Formula & Symmetry & Theory & Energy of formation [eV/atom] \\
\hline
Na2Ga2O(BO3)2 & P312 & r2SCAN & -2.29 \\